DFT results

With MACE-MPA-0 (machine-learned potential), we obtain for the (010) surface of In3AuSn [Cm] (7.0 Å film) a surface energy of 0.40 J/m2.
With revTPSS, we obtain for a neutral native Zr interstitial in ordered Zr$_{0.5}$Ti$_{0.5}$S$_{2}$ [P$\bar{3}$m1] (24-atom simulation cell, +1% equibiaxial strain parallel to (0001)) (remark: doubtful: the moment doesn't fit the electron count, so bands are partly filled on this k-mesh) a net spin moment of the cell of 0.667 μB and a largest spin moment on one atom of 0.154 μB.
With DFT (LDA), we obtain for the (100) surface of AgAl4 [C2/m] (12.3 Å film) a work function of 4.28 eV.
Calculations on a neutral In vacancy (11-fold site) in Ni2In3 [P-3m1] (30-atom cell, Ni-rich) with PET-OMat-S (machine-learned potential) yield a formation energy of 1.10 eV.
With DFT-PBEsol, we obtain for a Ta atom occupying a Ti lattice site in TiNi$_{3}$As$_{4}$ (titanium nickel arsenide) [P$\bar{3}$m1] (1 out of 4) a substitution energy of 0.92 eV.
Calculations on As$_{2}$Se$_{3}$ (diarsenic triselenide) [C2/m] with DFT-HSE06 yield a calculated band gap of 0.91 eV. In experiments on As2Se3 (amorphous), the optical gap is 1.76 eV (298 K, Tauc gap).
Calculations on the hcp elemental iron(0001) surface [P6$_{3}$/mmc] (3.8 Å thin film) with DFT-r2SCAN (remark: doubtful: it includes the strain energy of another functional's geometry) yield a surface energy of 3.01 J/m2. As measured, Fe (Im-3m) has a mean surface energy of 1.95 J/m².
With MACE-MPA-0+D3(BJ) (machine-learned potential), we obtain for a two-dimensional (2D) nanosheet of β-gallium monosulfide [P6$_{3}$/mmc] (2-layer-thick film) a cleavage energy of 0.32 J/m2.
Calculations on GeSb2Se2Te2 [R3m] with rev-vdW-DF2 (remark: doubtful: the gap is so narrow that the bands may be crossed or inverted) yield a calculated smallest direct gap of 0.105 eV.
With DFT-PBEsol, we obtain for the pyrite-type ruthenium ditelluride(0 0 1) surface (6.4 Å thin film) a mean distance to the nearest neighbour of 2.572 Å, a distance between the film's outermost nuclei of 4.757 Å and a shortest distance between two atoms of 2.561 Å.
With PBE0@PBE, we obtain for scheelite-type lead molybdenum oxide a calculated band gap of 4.50 eV.
With DFT-r2SCAN, we obtain for Si substituting for B in RbNa2BO3 [Pmmn] (1 in 4) a net spin moment of the cell of 1 μB and a largest spin moment on one atom of 0.160 μB.